Computed values

With PW6B95-D3(BJ)//ωB97X-D3(BJ), we obtain for the gas-phase protolysis Ir(Me-amd)(CO)2 + HCOOH → Ir(HCOO)(CO)2 + HMe-amd (HMe-amd: N,N'-dimethylacetamidine, Me-amd: N,N'-dimethylacetamidinate) (remark: the same calculation in ωB97M-V missed its lab check on activation energies; the saddle lies below the separated products) an activation enthalpy at 298 K (from separated reactants, singlet path) of 27.4 kJ/mol.